Calculated properties

TaV₄W₅ (space group P4/mmm, #123) by r²SCAN -> electronic density of states near the Fermi level (within about 0.2 eV) 0.786 states/eV per atom, VRH shear modulus G 55.52 GPa, VRH Young's modulus 155.4 GPa, c11 373.8 GPa, c12 196.4 GPa, c13 199.4 GPa